Computed values

At the r2SCAN-L level, CsMgAgS₂ (space group Cmme) shows a ΔEf of -1.2 eV atom⁻¹.

At the r²SCAN level, ordered Cd₀.₅Hg₀.₂₅Zn₀.₂₅Te (space group R3m) shows a lattice parameter a of 4.556 Å and a c-axis lattice parameter of 44.86 Å.

At the HSE06 level, the (100) facet of VRh₂Ga (space group I4/mmm) (3.9 Å film) shows a calculated bandgap energy of 0.0 eV.

According to HSE06, the (100) facet of CaPt₂GaSn (space group P4/nmm) (8.5 Å film) has a vacuum work function of 3.9 eV.

According to r²SCAN, CaPtAs (space group Pmc2₁) has an atomic volume of 21 Å3/atom.

According to PBEsol, Pb at the Al position (Pb(Al)) (site 3 of 5) in Ba₂Al₇Ge (space group P-4m2) (1 in 28) has a ΔE_sub of 0.2 eV.

At the optB88-vdW level, the (100) facet of PtNi₃ (space group I4/mmm) (5.4 Å film) shows a net magnetic moment μ of 0.6 μ_B/atom.

According to rVV10, neutral Sb on the Ga site (Sb(Ga)) (next to 2 As and 2 Sb) in ordered In₀.₅Ga₀.₅As₀.₇₅Sb₀.₂₅ (space group Pmm2) (32-atom cell) has a calculated gap between the highest occupied and lowest unoccupied levels of 0.000 eV.

According to HSE06, the (010) surface of MgTi5N6 (space group C2/m) (13.4 Å film) has a vacuum work function of 3.2 eV.

According to PBEsol+DMFT, substitutional Fe (Fe(Ag)) in hcp Ag (1 in 36) has a max. long-lived d moment (PM state) of 2.750 μ_B and a largest instantaneous d-shell magnetic moment of 2.818 μ_B.

According to PET-OMAD-S (machine-learned potential), the (110) surface of CuBiSF2 (space group Cmcm) (3.7 Å film) has a surface energy γ of 0.2 J/m^2.

At the HSE06 level, the (100) facet of Cs₂SnCl₃Br (space group I4mm) (13.7 Å film) shows a surface energy γ of 0.1 J/m^2.

According to HSE06, the (010) facet of Ti₅Nb (space group Amm2) (9.8 Å film) has a vacuum work function of 3.3 eV.

According to BLYP, Ta2Pt2SiGe (space group Pmn21) has an electronic DOS in a window of about ±0.4 eV centered on the Fermi energy of 0.534 states/eV per atom.

At the r2SCAN+D4 level, InGa₃N₃As (space group Cm) shows an electronic DOS in a window of about ±0.2 eV centered on the Fermi energy of 0.049 states/eV per atom.

According to PBEsol, InAuNiSn (space group C2/m) (remark: without LO-TO splitting) has a highest phonon wavenumber at q = 0 (without LO–TO splitting) of 235 cm-1.